| Crystal | Symmetry | Method | Density of states within about 0.4 eV of the Fermi energy [states/eV per atom] |
|---|---|---|---|
| W2TaN3 | Immm | PBE | 0.463 |